Computed values

wurtzite aluminium phosphide [P6$_3$mc, no. 186] by MACE-MPA-0 (machine-learned potential) -> atomic volume 20.8 A^3/atom